Calculated properties

r²SCAN run on KCuTiSe3 (P21/m) finished: calculated density = 4.57 g/cm^3, formation energy ΔEcp relative to the most competing phases = 6 meV/atom, cohesive energy per atom = 3.99 eV per atom
r²SCAN run on CuMg3O4 (Pm-3m) finished: formation energy = -2.4 eV per atom
r²SCAN+rVV10 run on SrGeOSe2 (P212121) finished: max. principal κL (300 K, BTE, r2SCAN) = 1.26 W/m-K
derived from AMSET without the carriers' screening of phonons (r²SCAN's bands fitted to HSE06's, with spin-orbit coupling), and from the phonons' Boltzmann equation (r²SCAN+rVV10) run on hexagonal antiperovskite Ba3SbN (P63/mmc) finished: figure of merit zT at 600 K and optimal hole doping, with κl scaled from its 300 K value = 0.247
HSE06 run on Rb2AgRhBr6 (P-3m1) finished: calculated smallest valence-to-conduction band separation at the same k-point = 2.29 eV, calculated band gap with SOC = 2.18 eV
r²SCAN run on Sc3MgC (Pm-3m) finished: V/N = 20 Å³/atom
r²SCAN run on CdCr2Te4 (Fd-3m) finished: total magnetic moment per atom = 0.9 μB per atom
r²SCAN+rVV10 run on Li5Sr2Al5 (Pmmm) finished: calculated density = 2.17 g/cm^3, formation energy ΔEcp relative to the most competing phases = 95 meV/atom, cohesive energy per atom = 2.67 eV per atom, total density of states (TDOS) at EF = 0.35 per eV per atom
r²SCAN+rVV10 run on Sn3S4 (C2/m) finished: calculated energy gap = 0.5 eV
r²SCAN run on V5Ge3 (I4/mcm), (100) surface finished: E_vac − EF = 3.5 eV
HSE06, on the structure from r²SCAN, of the electrons alone, at long wavelengths run on Ba2LuCuO4 (P4/mmm) finished: birefringence Δn calculated with HSE06 = 0.020, index of refraction calculated with HSE06 = 1.970
r²SCAN+rVV10 run on CsKSe3 (Cmc21) finished: total magnetic moment per atom = 0.0 μB per atom